Computed values

| Crystal | System | Method | Remark | Result |
|---|---|---|---|---|
| amorphous SiOCN with 11% H (modelled as Si40O40N18C10H14) | reaction Si-O + H2O → Si-OH + H-O of one molecule with one Si-O bond, at one 1.68 Å bond picked for a low transition state, with the attacked Si bonded to 2 O and 2 C, and the leaving O to 2 Si at an angle of 133° to the bond | r²SCAN+rVV10 | this method missed its lab check on reaction energies; the glass is a bond-switching model; the attacked bond doesn't fully break | E(product) − E(empty glass) − E(free molecule) 0.21 eV |
| loss of one H atom from adsorbed CH₂NH to the surface, forming CH₂N* and H*, on Si-terminated NbSi₂(101̄2) | - | optB88-vdW//rev-vdW-DF2 | not checked against measurements; the surface itself rearranges | energy change of the surface reaction, each species adsorbed on its own -0.46 eV |
| decomposition of surface-bound HCOOH to surface-bound COOH and H on Rh(111) with 3.0 coadsorbed CH₂CHCH₂ per nm² | 1.01 nm² cell | RPBE//rev-vdW-DF2 | not checked against measurements | energy change of the surface reaction, each species adsorbed on its own -0.61 eV |
| NH₂/NH-terminated amorphous Si₃N₄ (4.3 NH₂/nm², 4.3 NH/nm²) | reaction N-[C4H8O]* + Hf(OtBu)4 → N-Hf(OtBu)3* + [C4H8O]OtBu* (Hf(OtBu)4 = tetrakis(tert-butoxo)hafnium) at a full inhibitor layer of butanal (bound by butanal → C4H8O*; 0.9 per nm²), 1.16 nm² cell | rev-vdW-DF2//r²SCAN+rVV10 | not checked against measurements; its edge-sharing tetrahedra may be unusually reactive; one patch of a glass that a learned potential made; the slab has a lower form | ΔE, separated reactants → adsorbed products 0.38 eV |
| the reaction Me-amd* + H2O* → HMe-amd* + OH* on Cu(111) | HMe-amd: N,N'-dimethylacetamidine, Me-amd: N,N'-dimethylacetamidinate | RPBE//rev-vdW-DF2 | not checked against measurements | energy change of the surface reaction, each species adsorbed on its own 0.05 eV |
| reaction Al(C2H5)(EtCp)* → Al(EtCp)* + C2H5* on Al/Ni-terminated NiAl(110) | - | rev-vdW-DF2 | this method puts whole depositions too far uphill | energy change of the surface reaction, each species adsorbed on its own -0.10 eV |
| clean Ru(0001) surface | reaction [C6H15O3Si]* + MoO2Cl2 → Cl* + [C6H15O3Si]MoO2Cl* at a full inhibitor layer of trimethoxy(propyl)silane (bound by Si(nPr)(OMe)3 → SiC6H15O3* + ½ H2; 1.9 per nm²), 1.57 nm² cell | rev-vdW-DF2//r²SCAN+rVV10 | not checked against measurements; other bonds change too | ΔE, separated reactants → adsorbed products -0.82 eV |
| the reaction Sc(CH3NCH2)(N(CH3)2)* → Sc(N(CH3)2)* + CH3NCH2* on Al/Sc-terminated Al3Sc(111) | - | rev-vdW-DF2 | this method puts whole depositions too far uphill | energy change of the surface reaction, each species adsorbed on its own 0.20 eV |
| bare CoSi₂(111) slab with a Si-Co-Si top trilayer | reaction MoO2Cl2 → MoO2Cl* + Cl*, 1.10 nm² cell | RPBE//r²SCAN+rVV10 | not checked against measurements; other bonds change too | ΔE, separated reactants → adsorbed products -1.03 eV |
| amorphous WO₃ with 4.1 OH/nm² (model of the native oxide on W) | reaction [C2H3O2]* + Ru(EtCp)2 → EtCp* + [C2H3O2]Ru(EtCp) (Ru(EtCp)2 = bis(ethylcyclopentadienyl)ruthenium) at a full inhibitor layer of acetic acid (bound by AcOH + OH* → C2H3O2* + H2O; 3.4 per nm²), 1.46 nm² cell | optB88-vdW//r²SCAN+rVV10 | not checked against measurements; one patch of a glass that a learned potential made | energy of the separated products relative to the separated reactants 2.98 eV |
| the reaction Rh(C2H4)* → Rh* + C2H4* on Si-terminated MnP-type RhSi(011) (axes b < a < c) | - | RPBE//rev-vdW-DF2 | this method puts whole depositions too far uphill | energy change of the surface reaction, each species adsorbed on its own 0.50 eV |
| surface reaction CH₂C(O)CHCCH_ads → CH₂CCHCCH_ads + O_ads on IrAl(110), Al/Ir termination | - | RPBE//rev-vdW-DF2 | not checked against measurements | energy change of the surface reaction, each species adsorbed on its own 0.44 eV |